Simulation summary

## cubic diamond (carbon), defect pair of a substitutional Mg impurity and a substitutional Sn impurity, charge 0, atom: Mg with 9 C at 1.84 to 2.07 Å and 1 Sn at 2.26 Å, part of the defect
HSE06 ΔSCF on r2SCAN geometries results
remark: such values missed their lab check, which had only other elements; one k-point can split like atoms by about 0.3 eV; the frozen core may make Mg's shifts 10 to 20% too large
Mg 2p core-level binding energy shift relative to substitutional Mg on the C site in charge state -2: 5.07 eV

## cubic Sc2O3 (Ia-3), F on O's site next to Mg on Sc's site, charge 0, on the Sc site with 6 O at 2.12 Å, atom: Mg with 5 O at 2.04 to 2.11 Å and 1 F at 2.20 Å, part of the defect
HSE06 ΔSCF on r2SCAN geometries results
remark: such values missed their lab check, which had only other elements; the frozen core may make Mg's shifts 10 to 20% too large
Mg 2p core-level binding energy shift relative to substitutional Mg on the Sc site in charge state -1: 0.48 eV

## magnesium oxide, Pb substituting for Mg, charge +2, atom: Mg with 6 O at 2.04 to 2.17 Å, 3.1 Å from the defect
r2SCAN ΔSCF results
remark: such values missed their lab check, which had only other elements; the frozen core may make Mg's shifts 10 to 20% too large
change in magnesium 2p binding energy from its perfect-crystal value: 0.90 eV
initial-state Mg 2p binding-energy shift with respect to the pristine crystal: 0.92 eV
ΔEB(Mg 2p) due to final-state effects (vs. the pristine host): -0.02 eV

## gallium arsenide, defect pair of Mg substituting for Ga and S substituting for As, charge 0, atom: Mg with 1 S at 2.49 Å and 3 As at 2.55 Å, part of the defect
PBEsol ΔSCF on r2SCAN geometries results
remark: such values missed their lab check, which had only other elements; one k-point can split like atoms by about 0.3 eV; the frozen core may make Mg's shifts 10 to 20% too large
Mg 2p core-level binding energy shift relative to substitutional Mg on the Ga site in charge state -1: 0.72 eV

## aluminum nitride, defect pair of Ga substituting for Al and Mg substituting for Al, charge -1, atom: Mg with 4 N at 2.01 to 2.05 Å, part of the defect
PBEsol ΔSCF on r2SCAN geometries results
remark: such values missed their lab check, which had only other elements; the frozen core may make Mg's shifts 10 to 20% too large
Mg 2p core-level binding energy shift relative to substitutional Mg on the Al site in charge state -1: -0.01 eV

## c-boron nitride, defect pair of C substituting for N and Mg substituting for B, charge 0, atom: Mg with 3 N at 1.83 Å and 1 C at 1.91 Å, part of the defect
r2SCAN ΔSCF results
remark: such values missed their lab check, which had only other elements; the frozen core may make Mg's shifts 10 to 20% too large; less sure, as charge may have moved towards the hole
Mg 2p core-level binding energy shift relative to substitutional Mg on the B site in charge state -1: 1.58 eV
core-hole screening contribution to the Mg 2p binding-energy shift with respect to substitutional Mg_B with charge -1: -0.22 eV

## 4H-silicon carbide, defect pair of Mg substituting for Si and O in an interstitial position, 4H polytype, charge -2, on the Si site with 4 C at 1.88 to 1.89 Å and the C site with 4 Si at 1.88 to 1.90 Å, atom: Mg with 1 O at 1.89 Å and 4 C at 2.06 to 2.18 Å, part of the defect
HSE06 ΔSCF on r2SCAN geometries results
remark: such values missed their lab check, which had only other elements; the frozen core may make Mg's shifts 10 to 20% too large
Mg 2p core-level binding energy shift relative to substitutional Mg on the Si site in charge state -2: 0.23 eV

## HZO (#7), defect pair of Mg substituting for Hf and Sr substituting for Hf, polar orthorhombic phase, Hf and Zr in alternate (001) planes, charge 0, atom: Mg with 7 O at 1.99 to 2.49 Å, part of the defect
HSE06 ΔSCF on r2SCAN geometries results
remark: such values missed their lab check, which had only other elements; the frozen core may make Mg's shifts 10 to 20% too large
Mg 2p core-level binding energy shift relative to substitutional Mg on the Hf site in charge state -2: 0.22 eV